Calculated properties

According to r2SCAN meta-GGA, CaInGe in P3m1 has a phonon resistivity ρph parallel to c at T = 300 K of 64.66 uOhm cm, an electron-phonon coupling parameter of 1.052 and a conduction-electron mean free path at 300 K of 3.756 nm.

At the r2SCAN meta-GGA level, ScAl3N4 in P3m1 (-3% biaxial strain in the (0001) plane, other dimensions held) shows a total energy per atom referenced to zero strain of 31.88 meV/atom and an average of the two in-plane principal stresses (tension taken as positive) of -15.58 GPa.

At the HSE06+D3 level, InCl2Br in C2/m shows a minimum distance from Cl to its nearest neighbors of 2.536 Å and a maximum first-shell Cl–neighbour separation r_max of 2.541 Å.

At the vdW-DF3-opt2 level, Ca2MgS3 in P-3m1 shows a formation energy from the elements of -2.1 eV/atom.

According to DFT (PBEsol), Ca2Rh3As in R-3m has a resistivity–mean free path product in the basal plane of 17.61 10⁻¹⁶ Ω m², a c-axis resistivity–mean free path product of 12.86 10⁻¹⁶ Ω m², a ν_VRH of 0.321, a longitudinal sound speed in the polycrystalline material of 5.182 km/s, a vt (polycrystal) of 2.661 km/s and a Debye temperature derived from elastic moduli of 344.1 K.

According to Stillinger-Weber (force field), Cd6S2Te3Se in P1 (remark: without LO-TO splitting) has a maximum zone-center phonon frequency (no LO-TO splitting) of 349 cm⁻¹.

At the r2SCAN meta-GGA level, Ag2CuAl in P2/m shows a formation energy from the elements of 0.0 eV/atom.

At the r2SCAN meta-GGA level, Hf3Si4C7 in R3m (remark: doubtful) shows an electron effective mass m* of 0.63 mₑ.

According to DFT (PBEsol), NiGaP in F-43m has a near-Fermi-level density of states (DOS, window half-width ≈ 0.2 eV) of 0.298 states/eV per atom, an average band velocity magnitude at EF of 6.301 10⁵ m/s, a Voigt–Reuss–Hill shear modulus of 32.39 GPa, a modulus of elasticity (Hill average) of 90.19 GPa, an elastic constant C11 of 167.2 GPa and an elastic constant C12 of 125.2 GPa.

According to DFT (PBEsol), MgAg2SnS4 in I-42m has an electron effective mass m* of 0.11 mₑ.

According to DFT (PBEsol), Sr2AlFeO6 in Fm-3m (remark: not the ground state) has a near-Fermi-level density of states (DOS, window half-width ≈ 0.4 eV) of 0.215 states/eV per atom, a spin polarisation of the electronic states near the Fermi level of -60.77 %, a Voigt–Reuss–Hill shear modulus of 107.8 GPa, a modulus of elasticity (Hill average) of 269.6 GPa, a Γ-point frequency of the computational cell's topmost phonon branch of 765.4 cm⁻¹ and a largest local spin magnetic moment μ_spin of 2.135 Bohr magnetons.

At the r2SCAN meta-GGA level, Mg2Sn3S5 in R-3m (remark: without LO-TO splitting) shows a maximum zone-center phonon frequency (no LO-TO splitting) of 330 cm⁻¹.